| Compound | System | Functional | Remark | Result |
|---|---|---|---|---|
| F-43m AlAs with [Cd_Al] = 1.4×10²¹ cm⁻³ (6.25% of Al sites) | periodically repeated neutral dopants, lattice constants fixed at the undoped r2SCAN values, no SOC | LAK on r²SCAN geometries | the same calculation in HSE06 missed its lab check | computed energy gap change of the dopant-free host with an equal number of holes in a homogeneous neutralizing background 0.042 eV; optical mass m_opt with the acceptors replaced by host atoms and jellium at the same hole count 0.598 m₀; unscreened free-carrier plasma energy of the dopant-free host under p-type jellium doping to the same carrier concentration 1.77 eV |
| Sb-substituted cubic SrTiO3 (Pm-3m) ([Sb] = 2.1×10²¹ cm⁻³, 12.5% of Ti sites) | periodically repeated neutral dopants, lattice constants fixed at the undoped r2SCAN values, no SOC | TASK on r²SCAN geometries | the same calculation in HSE06 missed its lab check; forms that distort the whole host were lower | computed energy gap change of the dopant-free host with an equal number of excess electrons in a homogeneous neutralizing background 0.203 eV; m*e,opt of the undoped host at matched carrier density with jellium compensation 0.807 m₀; bare plasma frequency ωp of the dopant-free host with equally many electrons in jellium 1.89 eV |